First-principles data

r2SCAN meta-GGA gives MgSiN2 (P41212) a maximum electromechanical coupling coefficient k_t² of 0.0 %, a maximum longitudinal piezoelectric strain coefficient of 0.0 pC/N, a highest longitudinal piezoelectric stress constant of 0.00 C m⁻², a maximum effective transverse piezoelectric coefficient e31,f of 0.05 C m⁻², a highest longitudinal piezoelectric g constant of 0.0 mV m/N and a max. harvester FoM e31,f²/ε of 0.0 GPa. r2SCAN+rVV10 predicts that K6LiCu3Si2As6 (R32) has a volume of 24.7 A^3/atom.